Computed values

Q: What does DFT-PBEsol give for trigonal Hg2Zn2SeTe3 in No. 156?
A: The stiffness matrix element C44 is 14.95 GPa, the Poisson's ratio from the Hill-averaged bulk and shear moduli is 0.334, the longitudinal acoustic velocity (polycrystalline average) is 3.195 km/s, the transverse wave speed cT in a polycrystalline solid is 1.594 km/s and the Debye temperature from elastic constants is 171.8 K.

Task: estimate the PET-MAD-S 1.6 (machine-learned potential) result for tetragonal PdMg2H4 in No. 139.
Answer: stiffness matrix element C44 41.93 GPa, Poisson's ratio from the Hill-averaged bulk and shear moduli 0.230, longitudinal acoustic velocity (polycrystalline average) 5.677 km/s, transverse wave speed cT in a polycrystalline solid 3.362 km/s and Debye temperature from elastic constants 532.1 K

Task: estimate the PET-OMAD-S (machine-learned potential) result for tetragonal PdNb in No. 123.
Answer: stiffness matrix element C44 115.4 GPa, Poisson's ratio from the Hill-averaged bulk and shear moduli 0.300, longitudinal acoustic velocity (polycrystalline average) 5.315 km/s, transverse wave speed cT in a polycrystalline solid 2.843 km/s and Debye temperature from elastic constants 377.5 K

Q: What does PET-MAD-S 1.6 (machine-learned potential) give for NaBiSeTe in R3m?
A: The stiffness matrix element C44 is 18.03 GPa, the Poisson's ratio from the Hill-averaged bulk and shear moduli is 0.259, the longitudinal acoustic velocity (polycrystalline average) is 3.067 km/s, the transverse wave speed cT in a polycrystalline solid is 1.750 km/s and the Debye temperature from elastic constants is 186.3 K.

Q: What does PET-OMat-S (machine-learned potential) give for Sc3Ru2Ga in P4/mmm?
A: The stiffness matrix element C44 is 50.36 GPa, the Poisson's ratio from the Hill-averaged bulk and shear moduli is 0.300, the longitudinal acoustic velocity (polycrystalline average) is 5.267 km/s, the transverse wave speed cT in a polycrystalline solid is 2.817 km/s and the Debye temperature from elastic constants is 361.3 K.

Q: What does PET-OMat-S (machine-learned potential) give for BeCd3STe3 in R3m?
A: The stiffness matrix element C44 is 15.63 GPa, the Poisson's ratio from the Hill-averaged bulk and shear moduli is 0.319, the longitudinal acoustic velocity (polycrystalline average) is 3.522 km/s, the transverse wave speed cT in a polycrystalline solid is 1.817 km/s and the Debye temperature from elastic constants is 194.6 K.

Q: What does DFT-PBEsol give for HgAsP in P3m1?
A: The stiffness matrix element C44 is 1.69 GPa and the Poisson's ratio from the Hill-averaged bulk and shear moduli is 0.290.

Task: estimate the PET-OMAD-S (machine-learned potential) result for tetragonal InPd3Mg4 in No. 123 (remark: doubtful: it relaxed to a cell whose proportions differ from the given one's by over 8%).
Answer: stiffness matrix element C44 57.15 GPa, Poisson's ratio from the Hill-averaged bulk and shear moduli 0.342, longitudinal acoustic velocity (polycrystalline average) 4.293 km/s, transverse wave speed cT in a polycrystalline solid 2.105 km/s and Debye temperature from elastic constants 274.2 K

Q: What does PET-OMat-S (machine-learned potential) give for tetragonal Al2Pt5La in No. 139?
A: The stiffness matrix element C44 is 49.36 GPa, the Poisson's ratio from the Hill-averaged bulk and shear moduli is 0.354, the longitudinal acoustic velocity (polycrystalline average) is 3.870 km/s, the transverse wave speed cT in a polycrystalline solid is 1.841 km/s and the Debye temperature from elastic constants is 240.2 K.

Task: estimate the PET-OMAD-S (machine-learned potential) result for tetragonal In2AsSb in No. 115.
Answer: stiffness matrix element C44 28.37 GPa, Poisson's ratio from the Hill-averaged bulk and shear moduli 0.295, Vickers hardness (empirical model) 3.250 GPa, longitudinal acoustic velocity (polycrystalline average) 3.618 km/s, transverse wave speed cT in a polycrystalline solid 1.953 km/s and Debye temperature from elastic constants 205.8 K

Q: What does PET-OMat-S (machine-learned potential) give for V4CP2N in P-3m1?
A: The stiffness matrix element C44 is 162.6 GPa, the Poisson's ratio from the Hill-averaged bulk and shear moduli is 0.256, the longitudinal acoustic velocity (polycrystalline average) is 8.264 km/s, the transverse wave speed cT in a polycrystalline solid is 4.731 km/s and the Debye temperature from elastic constants is 701.1 K.

Task: estimate the PET-OMat-S (machine-learned potential) result for rhombohedral AlGaAsSb in No. 160.
Answer: stiffness matrix element C44 28.58 GPa, Poisson's ratio from the Hill-averaged bulk and shear moduli 0.253, Vickers hardness (empirical model) 4.724 GPa, longitudinal acoustic velocity (polycrystalline average) 4.569 km/s, transverse wave speed cT in a polycrystalline solid 2.627 km/s and Debye temperature from elastic constants 290.0 K

Q: What does PET-OMat-S (machine-learned potential) give for tetragonal Ir3Sc2Ca in No. 123?
A: The stiffness matrix element C44 is 59.80 GPa, the Poisson's ratio from the Hill-averaged bulk and shear moduli is 0.314, the longitudinal acoustic velocity (polycrystalline average) is 4.194 km/s, the transverse wave speed cT in a polycrystalline solid is 2.184 km/s and the Debye temperature from elastic constants is 278.3 K.

Task: estimate the PET-OMat-S (machine-learned potential) result for tetragonal PtNb in No. 123.
Answer: stiffness matrix element C44 138.2 GPa, Poisson's ratio from the Hill-averaged bulk and shear moduli 0.280, longitudinal acoustic velocity (polycrystalline average) 5.093 km/s, transverse wave speed cT in a polycrystalline solid 2.814 km/s and Debye temperature from elastic constants 366.7 K

Task: estimate the MACE-MPA-0 (machine-learned potential) result for YTiAl in P4/nmm.
Answer: stiffness matrix element C44 31.97 GPa and Poisson's ratio from the Hill-averaged bulk and shear moduli 0.332

Task: estimate the MACE-MPA-0 (machine-learned potential) result for trigonal Al2MoHf3 in No. 164.
Answer: stiffness matrix element C44 63.02 GPa, Poisson's ratio from the Hill-averaged bulk and shear moduli 0.308, longitudinal acoustic velocity (polycrystalline average) 4.913 km/s, transverse wave speed cT in a polycrystalline solid 2.588 km/s and Debye temperature from elastic constants 326.8 K

Q: What does DFT-PBEsol give for TiPdCuIn in F-43m?
A: The stiffness matrix element C44 is 81.44 GPa, the directionally averaged bare plasma frequency is 3.169 eV, the orientation-averaged ρλ product is 17.84 10⁻¹⁶ Ω m² and the Poisson's ratio from the Hill-averaged bulk and shear moduli is 0.388.

Q: What does PET-OMat-S (machine-learned potential) give for hexagonal NbTiCAs in No. 187?
A: The stiffness matrix element C44 is 158.9 GPa, the Poisson's ratio from the Hill-averaged bulk and shear moduli is 0.245, the longitudinal acoustic velocity (polycrystalline average) is 6.966 km/s, the transverse wave speed cT in a polycrystalline solid is 4.046 km/s and the Debye temperature from elastic constants is 555.7 K.

Task: estimate the PET-MAD-S 1.6 (machine-learned potential) result for hexagonal VHfCN in No. 187.
Answer: stiffness matrix element C44 132.3 GPa, Poisson's ratio from the Hill-averaged bulk and shear moduli 0.240, longitudinal acoustic velocity (polycrystalline average) 6.754 km/s, transverse wave speed cT in a polycrystalline solid 3.949 km/s and Debye temperature from elastic constants 599.0 K

Q: What does SevenNet-l3i5 (machine-learned potential) give for tetragonal ZnLa2SrO5 in No. 140?
A: The stiffness matrix element C44 is 38.20 GPa, the max. Γ phonon freq. (computed cell) is 620.6 cm⁻¹, the Poisson's ratio from the Hill-averaged bulk and shear moduli is 0.304, the longitudinal acoustic velocity (polycrystalline average) is 5.130 km/s, the transverse wave speed cT in a polycrystalline solid is 2.722 km/s and the Debye temperature from elastic constants is 366.0 K.

Q: What does DFT-HSE06 give for cubic AlNiAs in No. 216?
A: The stiffness matrix element C44 is 62.40 GPa, the Poisson's ratio from the Hill-averaged bulk and shear moduli is 0.341, the longitudinal acoustic velocity (polycrystalline average) is 5.660 km/s, the transverse wave speed cT in a polycrystalline solid is 2.781 km/s and the Debye temperature from elastic constants is 380.1 K.

Task: estimate the PET-MAD-S 1.6 (machine-learned potential) result for trigonal In5GaP4Bi2 in No. 156.
Answer: stiffness matrix element C44 22.16 GPa, Poisson's ratio from the Hill-averaged bulk and shear moduli 0.309, longitudinal acoustic velocity (polycrystalline average) 3.804 km/s, transverse wave speed cT in a polycrystalline solid 2.000 km/s and Debye temperature from elastic constants 218.1 K

Q: What does SevenNet-0 (machine-learned potential) give for D022 MoNi3 in I4/mmm?
A: The stiffness matrix element C44 is 105.3 GPa, the Poisson's ratio from the Hill-averaged bulk and shear moduli is 0.377, the longitudinal acoustic velocity (polycrystalline average) is 5.663 km/s, the transverse wave speed cT in a polycrystalline solid is 2.516 km/s and the Debye temperature from elastic constants is 370.4 K.

In experiments on Pd (Fm-3m), the C44 is 71.37 GPa (single crystal, 293 K, ultrasonic), the Poisson's ratio is 0.39 (fcc), the longitudinal speed of sound is 4.599 km/s (298 K, quasi-isotropic), the transverse speed of sound is 1932 m/s (polycrystal, 293 K) and the Debye temperature is 275 K (fcc, calorimetric, approximate).
Task: estimate the DFT (LDA) result for Pd.
Answer: stiffness matrix element C44 91.05 GPa, Poisson's ratio from the Hill-averaged bulk and shear moduli 0.376, longitudinal acoustic velocity (polycrystalline average) 5.001 km/s, transverse wave speed cT in a polycrystalline solid 2.233 km/s and Debye temperature from elastic constants 309.5 K